DFT results

compound & case & theory & electron affinity (EA) [eV] \\
\hline
PbCl2 & sheet, -0.5% uniaxial strain along a shortest lattice vector & hybrid DFT (HSE06) & 3.87 \\
tellurium monoiodide & two-dimensional structure, strained -1.5% along both in-plane axes & WC & 4.58 \\